Computed values

crystal, system, theory, remark, isotropic hyperfine coupling A_iso of the ⁷³Ge nucleus [MHz], uniaxial part (A∥ − A_iso)/2 of the Ge-73 hyperfine tensor [MHz]
Ge, "substitutional cobalt (Co_{Ge}), at the measured lattice, charge -1, spin 1, about C3v symmetry, nucleus: Ge with 4 Ge at 2.45 to 2.47 Å, 3.97 Å from the atom with the most spin, mean of 3 alike", PBEsol on HSE06 geometries, a mean over unlike nuclei or directions; sensitive to the k-mesh; the isotropic part lacks core polarization, -4.54, 0.22